Simulation summary

HfEuN2 (Fd-3m, #227) / DFT-r2SCAN / shear modulus: 135 GPa / Young's modulus: 326 GPa